Calculations on amorphous Sb5Se61S34 with r²SCAN with HSE06's shift (remark: a learned potential made the glass) yield a n (λ = 1550 nm) of 2.545. Calculations on amorphous Ge43Si19Te38 with r²SCAN with HSE06's shift (remark: a learned potential made the glass) yield a n (λ = 1550 nm) of 4.254. Calculations on amorphous As50Ge15Se35 with r²SCAN with HSE06's shift (remark: a learned potential made the glass) yield a n (λ = 1550 nm) of 3.182. Calculations on amorphous Ge12Sb15Se31Te42 with r²SCAN with HSE06's shift (remark: a learned potential made the glass) yield a n (λ = 1550 nm) of 3.661.